amorphous gallium zinc oxide with an atomic Ga:Zn ratio of 2:1, Ga atom (neighbours O at 1.83, 1.83, 1.84 and 1.88 Å; nearest metal Zn at 2.84 Å; 1.45 Å from the defect) at an O vacancy (charge +1; the missing O was bonded to 3 Ga; nearest metals Ga at 1.5 Å, Ga at 2.2 Å, Ga at 2.6 Å, Zn at 3.3 Å and Ga at 3.3 Å) / LAK on r²SCAN geometries (remark: not checked against measurements; a learned potential made the glass; the isotropic part lacks core polarization; this form is never the stable one in HSE06) / isotropic average Tr(A)/3 of the ⁶⁹Ga hyperfine tensor: 45.3 MHz / gallium-69 principal hyperfine value of least magnitude: 40.8 MHz / ⁶⁹Ga HFC tensor principal value of intermediate magnitude: 41.5 MHz / largest-magnitude principal component of the gallium-69 hyperfine interaction: 53.8 MHz